DFT results

According to PBE, titanium-site tungsten in K2PtCl6-type rubidium hexachlorotitanate (1 out of 4) has a substitution energy of 3.94 eV.

According to PBEsol, niobium-site hafnium (next to 3 C and 3 N) in Nb3CN2 (P-6m2) (1 out of 12) has a lattice parameter a of 2.975 Å, a cell parameter along the c axis of 8.553 Å, an average of the 6 shortest interatomic distances from the doping site of 2.271 Å and an atomic volume change ΔΩ/Ω0 of 0.875 %.

At the r2SCAN level, an IrCoSi4(101) slab (P4/mmm) (9.6 Å thick layer) (remark: doubtful: the cell's symmetry or starting geometry may have kept it from a lower structure) shows a work function Φ of 5.14 eV.

According to PBEsol, MgNiTe4 (P21/c) has a ΔEf of -0.33 eV per atom.

At the r2SCAN+rVV10 level, a 2D sheet of zinc tungstate (C2/c) (2 monolayers) shows a conduction band minimum below the vacuum level of 4.20 eV.

At the PBEsol level, neutral carbon at an interstitial site in yttrium hexaboride (Pm-3m) (28-site supercell, μ_Y at the Y-rich limit) shows a defect formation enthalpy ΔHf of 3.38 eV.

At the HSE06@PBE level, the (010) surface of monoclinic HfO2 (P21/c) (10.3 Å film) shows a VBM depth below vacuum of 4.81 eV.

At the r2SCAN level, neutral interstitial boron in GaBSb2 (P-4m2) (32-atom supercell) shows a total magnetic moment per cell of 1.017 Bohr magnetons and a highest spin magnetic moment among all atomic sites of 0.145 Bohr magnetons.

According to r2SCAN, zirconium-site yttrium in t-zirconia (1 out of 8) has a substitution energy of 2.46 eV.

According to PBE, the (100) surface of ScVSi2 (Pmn21) (5.4 Å film) has a work function Φ of 3.83 eV.

According to PBE, the (010) surface of GeSi2N4 (P21/m) (4.5 Å film) has a conduction band minimum below the vacuum level of 5.36 eV.

At the r2SCAN level, a neutral oxygen monovacancy (next to 1 Ge) in HfZrTiGeO8 (I-4) (24-atom supercell) shows a computed maximum bandgap in the neighbourhood of the Fermi energy of 2.368 eV and a computed occupied-unoccupied gap of 2.368 eV.